Simulation summary

Y2InP [R-3m] was studied in HSEsol, where its electronic density of states near the Fermi level (within about 0.4 eV) equals 0.378 states/eV per atom.

Pb5CdS6 (010) [C2/m] (film thickness 6.2 Å) was studied in HISS, where its conduction band minimum below the vacuum level equals 4.3 eV.

Within DFT-r2SCAN, the (010) surface of Pd4AuIn [C2/m] (5.9 Å film) is found to have a mean distance to the closest neighbouring atom of 2.772 angstrom, a z_max − z_min of the slab's atomic positions of 3.912 angstrom and a smallest interatomic separation of 2.760 angstrom.

A C substitutional on B (C_B) in SrRh2B2 [Fddd] (1-in-12 replacement) was studied in r2SCAN+D3(BJ)-ATM, where its electronic density of states near the Fermi level (within about 0.4 eV) equals 0.242 states/eV per atom.